DFT results

Li6MgAl2 (Pnnm) | r2SCAN, from the Fermi surface | average plasma frequency ω_p: 4.90 eV
AuIn4Ir (P4/mmm, No. 123) | r2SCAN, from the Fermi surface | average plasma frequency ω_p: 6.68 eV
Be3Mo (R-3m, No. 166) | r2SCAN, from the Fermi surface | average plasma frequency ω_p: 3.76 eV
C14 Be2Mo (P6_3/mmc, No. 194) | r2SCAN+rVV10, from the Fermi surface | average plasma frequency ω_p: 3.76 eV
CuBe2 (Fddd) | r2SCAN, from the Fermi surface | average plasma frequency ω_p: 8.09 eV
Zr2PTe (R3m) | r2SCAN, from the Fermi surface | average plasma frequency ω_p: 4.53 eV
CaNb2Ru3 (P4/mmm, No. 123) | r2SCAN, from the Fermi surface | average plasma frequency ω_p: 2.34 eV
S2Tc3Tl2 (C2/m, No. 12) | r2SCAN+rVV10, from the Fermi surface | average plasma frequency ω_p: 2.37 eV
Sc2Sr (I4/mmm, No. 139) | r2SCAN, from the Fermi surface | average plasma frequency ω_p: 2.55 eV
GaZr4Se8 (R-3m) | r2SCAN+rVV10, from the Fermi surface | average plasma frequency ω_p: 2.11 eV
lacunar spinel GaSe8Ta4 | r2SCAN, from the Fermi surface | average plasma frequency ω_p: 1.28 eV
Sc4PtAl (F-43m) | r2SCAN, from the Fermi surface | average plasma frequency ω_p: 1.30 eV